Simulation summary

At the level of a mean-field microkinetic model on optB88-vdW//rev-vdW-DF2 (worse than guessing on published processes), thermal ALD of rhodium films on Rh(111) from RhH(PF$_3$)$_4$, with HCOOH as the second reactant (doses: 10 Pa for 2 s then 100 Pa for 10 s, with 5 s purges) (remark: this model missed its lab check; no growth of Rh, with solid Rh2P favoured; that may be false, as this functional puts deposition too far uphill; the precursor alone deposits more if its residues can form a compound) shows a net growth per cycle (GPC) of Rh at 300 °C of 0.084 atoms/nm².